We ran RPBE//rev-vdW-DF2 on the surface reaction MoO2F2_ads → MoO2F_ads + F_ads on Mo(110) with 10.7 × 10¹⁴ cm⁻² of preadsorbed H (1.12 nm² cell) and found that its activation barrier from the adsorbed reactant is 0.52 eV, its energy of the transition state relative to the gas-phase reactant is -1.40 eV and its energy of the transition state less that on the clean surface, both relative to the gas is 0.62 eV.

When CH3C(C)NCCHN* dissociation into CH3C(C)NC* and HCN* on the Al/Co-terminated CoAl(110) surface is calculated with RPBE//rev-vdW-DF2, the activation barrier from the adsorbed reactant is 1.17 eV.

We ran r²SCAN+rVV10//rev-vdW-DF2 on RuH2(PF3)* → RuH(PF3)* + H* on Ru(0001) (remark: the same calculation in rev-vdW-DF2 missed its lab check; the barrier may be too low, as DFT didn't follow the whole path) and found that its activation barrier from the adsorbed reactant is 0.09 eV.

When the reaction Ru(C6H6)* → Ru* + C6H6* on Ru/Si-terminated CsCl-type RuSi(110) is calculated with optB88-vdW//rev-vdW-DF2 (remark: the same calculation in rev-vdW-DF2 missed its lab check; only an estimate, as no saddle converged), the activation barrier from the adsorbed reactant is 1.67 eV.